Computed values

am-InGaZnO4, Ga atom (bonded to 4 O; 3.12 Å from the defect) at an O vacancy holding two H (charge 0; as two H on metals; the missing O was bonded to 3 In and 1 Zn; nearest metals Zn at 1.9 Å, In at 2.2 Å, In at 2.2 Å, In at 2.3 Å and Zn at 3.0 Å) by r²SCAN (remark: such values missed their lab check; a learned potential made the glass) -> ⁷¹Ga C_Q 9.2 MHz, electric field gradient asymmetry parameter 0.41
amorphous In-Ga-Zn oxide (In:Ga:Zn = 1:2:1), Ga atom (neighbours O at 1.86, 1.94, 1.97 and 2.14 Å; H at 1.61 Å; nearest metal Ga at 2.94 Å; 1.61 Å from the defect) at an O vacancy holding one H (charge +1; as H on metal; the missing O was bonded to 3 Ga; nearest metals Ga at 1.9 Å, Ga at 2.3 Å, Ga at 2.3 Å, Zn at 2.5 Å and Ga at 3.4 Å) by LAK on r²SCAN geometries (remark: such values missed their lab check; a learned potential made the glass; the sign means little, as η is near 1) -> ⁷¹Ga C_Q 14.8 MHz, electric field gradient asymmetry parameter 1
amorphous InGaZnO_x (In/Ga/Zn molar ratio 3/1/1), Ga atom (bonded to 4 O; 3.83 Å from the defect) at an O vacancy (charge +2; the missing O was bonded to 3 In; nearest metals In at 2.6 Å, In at 2.6 Å, In at 2.7 Å, In at 3.1 Å and In at 3.5 Å) by HSE06 on r²SCAN geometries (remark: such values missed their lab check; a learned potential made the glass; the sign means little, as η is near 1) -> ⁷¹Ga C_Q -16.2 MHz
amorphous Ga2O3, Ga atom (with a share of the trapped electrons; neighbours O at 1.85, 1.92 and 1.97 Å; nearest metal Ga at 2.41 Å; 2.47 Å from the defect) at interstitial H (charge -1; as a hydroxyl; nearest metals Ga at 2.4 Å, Ga at 2.5 Å, Ga at 2.5 Å, Ga at 2.6 Å and Ga at 2.9 Å) by LAK on r²SCAN geometries (remark: such values missed their lab check; a learned potential made the glass; metals trap two of the electrons, and in HSE06 such forms are almost never as stable as charge +1) -> ⁷¹Ga C_Q -31.7 MHz, electric field gradient asymmetry parameter 0.68
amorphous InGaZnO_x (In/Ga/Zn molar ratio 5/1/3), Ga atom (bonded to 4 O at 1.77 to 1.95 Å), quenched, defect-free, sample ID 1 by r²SCAN (remark: such values missed their lab check; a learned potential made the glass) -> ⁷¹Ga C_Q 22.3 MHz, electric field gradient asymmetry parameter 0.82
amorphous InGaZnO_x (In/Ga/Zn molar ratio 2/2/1), Ga atom (bonded to 4 O at 1.82 to 1.88 Å), quenched, defect-free, sample ID 7 by r²SCAN (remark: such values missed their lab check; a learned potential made the glass) -> ⁷¹Ga C_Q 16.4 MHz, electric field gradient asymmetry parameter 0.79
amorphous InGaZnO_x (In/Ga/Zn molar ratio 1/3/2), Ga atom (bonded to 4 O; 3.26 Å from the defect) at an O vacancy holding one H (charge +1; as H on metal; the missing O was bonded to 2 In and 1 Ga; nearest metals Ga at 1.8 Å, In at 2.1 Å, In at 2.2 Å, Ga at 3.1 Å and Ga at 3.2 Å) by LAK on r²SCAN geometries (remark: such values missed their lab check; a learned potential made the glass) -> ⁷¹Ga C_Q 20.8 MHz
amorphous InGaZnO_x (In/Ga/Zn molar ratio 1/3/6), Ga atom (bonded to 4 O; 3.33 Å from the defect) at interstitial H (charge -1; as H on metal; nearest metals Zn at 1.6 Å, Zn at 1.6 Å, In at 2.7 Å, Zn at 3.1 Å and Zn at 3.2 Å) by LAK on r²SCAN geometries (remark: such values missed their lab check; a learned potential made the glass; usually not the lowest form at this charge; includes a lasting rearrangement of the glass) -> ⁷¹Ga C_Q -22.2 MHz
amorphous InGaZnO_x (In/Ga/Zn molar ratio 1/4/1), Ga atom (bonded to 5 O; 3.55 Å from the defect) at interstitial H (charge -1; as H on metal; nearest metals Ga at 1.6 Å, Ga at 1.7 Å, Ga at 2.9 Å, Ga at 3.1 Å and Ga at 3.2 Å) by HSE06 on r²SCAN geometries (remark: such values missed their lab check; a learned potential made the glass; usually not the lowest form at this charge; the sign means little, as η is near 1) -> ⁷¹Ga C_Q -8.8 MHz
amorphous In-Ga-Zn oxide (In:Ga:Zn = 2:1:1), Ga atom (bonded to 4 O; 2.72 Å from the defect) at an O vacancy holding one H (charge +1; as H on metal; the missing O was bonded to 2 Ga and 1 Zn; nearest metals Ga at 1.8 Å, Zn at 1.9 Å, Ga at 2.6 Å, Ga at 2.7 Å and Ga at 3.7 Å) by HSE06 on r²SCAN geometries (remark: such values missed their lab check; a learned potential made the glass) -> ⁷¹Ga C_Q -17.2 MHz
amorphous InGaZnO_x (In/Ga/Zn molar ratio 1/1/2), Ga atom (with a share of the trapped electrons; neighbours O at 1.85, 1.90 and 1.93 Å; nearest metal Ga at 2.47 Å; 1.4 Å from the defect) at an O vacancy (charge 0; the missing O was bonded to 2 Ga and 1 Zn; nearest metals Ga at 1.4 Å, Ga at 1.4 Å, Zn at 2.1 Å, In at 3.1 Å and Zn at 3.2 Å) by r²SCAN (remark: such values missed their lab check; a learned potential made the glass) -> ⁷¹Ga C_Q -19.0 MHz, electric field gradient asymmetry parameter 0.29
In-Ga-O in the amorphous phase (In:Ga at. ratio 1:5), Ga atom (neighbours O at 1.96, 2.02, 2.04, 2.06 and 2.23 Å; H at 1.61 Å; nearest metal Ga at 2.99 Å; 1.61 Å from the defect) at interstitial H (charge -1; as H on metal; nearest metals Ga at 1.6 Å, Ga at 2.6 Å, Ga at 3.1 Å, Ga at 3.2 Å and Ga at 3.3 Å) by r²SCAN (remark: such values missed their lab check; a learned potential made the glass; usually not the lowest form at this charge) -> ⁷¹Ga C_Q -14.8 MHz, electric field gradient asymmetry parameter 0.26
Ga-Zn-O in the amorphous phase (Ga:Zn at. ratio 1:1), Ga atom (bonded to 4 O; 3.34 Å from the defect) at interstitial H (charge -1; as H on metal; nearest metals Zn at 1.7 Å, Zn at 1.9 Å, Zn at 2.3 Å, Zn at 2.8 Å and Zn at 3.0 Å) by LAK on r²SCAN geometries (remark: such values missed their lab check; a learned potential made the glass; usually not the lowest form at this charge; includes a lasting rearrangement of the glass) -> ⁷¹Ga C_Q 8.5 MHz
amorphous InGaZnO_x (In/Ga/Zn molar ratio 2/3/1), Ga atom (bonded to 4 O; 3.55 Å from the defect) at an O vacancy (charge 0; the missing O was bonded to 1 In and 2 Ga; nearest metals Ga at 1.5 Å, Ga at 1.5 Å, In at 2.3 Å, Ga at 2.7 Å and Ga at 3.5 Å) by HSE06 on r²SCAN geometries (remark: such values missed their lab check; a learned potential made the glass) -> ⁷¹Ga C_Q -23.9 MHz
amorphous In-Ga-Zn oxide (In:Ga:Zn = 4:2:3), Ga atom (bonded to 4 O; 3.47 Å from the defect) at interstitial H (charge -1; as H on metal; nearest metals Zn at 1.7 Å, In at 2.0 Å, Ga at 2.5 Å, Zn at 3.0 Å and In at 3.1 Å) by HSE06 on r²SCAN geometries (remark: such values missed their lab check; a learned potential made the glass; usually not the lowest form at this charge; includes a lasting rearrangement of the glass) -> ⁷¹Ga C_Q 16.5 MHz
amorphous Ga-Zn oxide (Ga:Zn = 5:1), Ga atom (neighbours O at 1.82, 1.89, 1.91 and 1.92 Å; nearest metal Ga at 3.11 Å; 1.91 Å from the defect) at an O vacancy (charge +2; the missing O was bonded to 4 Ga; nearest metals Ga at 1.9 Å, Ga at 2.1 Å, Ga at 2.2 Å, Ga at 2.4 Å and Ga at 3.6 Å) by HSE06 on r²SCAN geometries (remark: such values missed their lab check; a learned potential made the glass) -> ⁷¹Ga C_Q -21.5 MHz, electric field gradient asymmetry parameter 0.31
amorphous InGaZnO_x (In/Ga/Zn molar ratio 4/1/1), Ga atom (bonded to 4 O; to 5 O without the defect; 2.37 Å from the defect) at an O vacancy holding two H (charge +2; as one H on metal and a hydroxyl; the missing O was bonded to 2 In, 1 Ga and 1 Zn; nearest metals In at 1.6 Å, Ga at 2.4 Å, In at 2.5 Å, Zn at 2.8 Å and In at 3.7 Å) by r²SCAN (remark: such values missed their lab check; a learned potential made the glass) -> ⁷¹Ga C_Q -10.9 MHz, electric field gradient asymmetry parameter 0.11
amorphous In-Ga oxide (In:Ga = 2:1), Ga atom (bonded to 5 O; to 4 O without the defect; 3.11 Å from the defect) at an O vacancy (charge +2; the missing O was bonded to 1 In and 2 Ga; nearest metals Ga at 2.3 Å, Ga at 2.4 Å, In at 2.4 Å, Ga at 3.1 Å and Ga at 3.1 Å) by HSE06 on r²SCAN geometries (remark: such values missed their lab check; a learned potential made the glass; the structure isn't a minimum in HSE06; includes a lasting rearrangement of the glass) -> ⁷¹Ga C_Q 12.6 MHz